Within PBE, LaAgTi2O6 in P4/mmm (+1.2% biaxial strain in the (001) plane) (remark: doubtful) is found to have a hole effective mass (harmonic mean over directions) of 1.545 m₀. Within r²SCAN, Bi2SbTe3 in P-3m1 (-0.8% biaxial strain in the (0001) plane) is found to have an ε_⊥ (normal to the (0001) plane) of 1.629 %. Within WC, O3-CrKS2 (↑↓↑↓ spin stacking of (0001) planes) is found to have a magnetization M of 0.00 μ_B/atom. Pb2HfNbO6 in P4/mmm was studied in SevenNet-0 (machine-learned potential), where its V/N equals 14.2 Å³ per atom.